Simulation summary

formula  space group  system  method  remark  result
Ca2Pd6Ge3  P-62m  (10-10) surface, 18.9 Å film  DFT (PBEsol)  -  vacuum work function 3.67 eV
Ti3Se4  P63/m  -  HISS  doubtful: the average over energy may be far from the value at the Fermi level itself, and can even change the other way  electronic DOS in a window of about ±0.4 eV centered on the Fermi energy 0.325 states/eV per atom
Cd2Mg2S3Se  Amm2  -  DFT (PBEsol)  -  ε∞ (isotropic average) 5.281; directionally averaged long-wavelength refractive index 2.298
Cs2GeBr6  Fm-3m  -  OFR2  -  electron effective mass 0.52 m₀
GaInAsSb (11-20) surface  P3m1  4.3 Å film  DFT (PBEsol)  -  surface energy per unit area 0.43 J/m^2
HfCoSi2  Cmcm  -  PET-OMat-S (machine-learned potential)  -  lowest zone-center optical phonon frequency (negative if imaginary) 76.85 cm^-1
ZnCaBa  C2/m  -  WC  doubtful: it relaxed to a cell whose proportions differ from the given one's by over 8%  electronic DOS in a window of about ±0.2 eV centered on the Fermi energy 1.048 states/eV per atom
2H delafossite copper aluminum dioxide  -  sodium replacing copper, 5.56% Na  DFT (LDA)  -  computed largest energy gap near the Fermi level 1.804 eV; computed HOMO-LUMO gap 1.804 eV
Mg2Sc2Ag3  R-3m  -  DFT (PBEsol)  -  stiffness matrix element C33 100.3 GPa; stiffness matrix element C44 21.33 GPa; Poisson's ratio νH in the Hill approximation 0.329; vL (polycrystal) 4.265 km s⁻¹; S-wave velocity of the polycrystalline material 2.153 km s⁻¹; elastic Debye temperature θD 264.5 K
V3SnSe8  P-3m1  -  HSE06+D3(BJ)  -  net magnetic moment μ 0.29 μ_B/atom
GdSi  Pnma  (010) surface, 3.8 Å film  DFT (PBEsol)  -  IP 3.00 eV
Zn3Fe4 (101) surface  I4/mmm  8.6 Å film  DFT (r2SCAN)  -  surface energy per unit area 1.90 J/m^2
NpOS  P4/nmm  -  DFT (r2SCAN)  doubtful  electronic DOS in a window of about ±0.2 eV centered on the Fermi energy 1.034 states/eV per atom; spin polarisation near the Fermi level 100 %
K2Sc2Bi2Se  I4/mmm  Cl substituting for Se, 1 in 5  DFT (r2SCAN)  -  a 5.066 Å; cell length c 18.03 Å; mean distance between the dopant and its 4 nearest neighbours 2.534 Å; change in average atomic volume -0.723 %
Bi2Ni3Te2  C2/m  -  DFT (r2SCAN)  -  formation enthalpy -0.11 eV/atom
YbHBr  P4/nmm  -  DFT (r2SCAN)  -  average volume per atom 19.7 Å³/atom